Within LAK, HfPdBi (P-62m) is found to have a formation energy from the elements of 0.0 eV/atom. Within LDA, AuCuBr₆ (gold copper bromide) (P3) (remark: doubtful: it includes the strain energy of another functional's geometry) is found to have a formation energy from the elements of -0.4 eV/atom.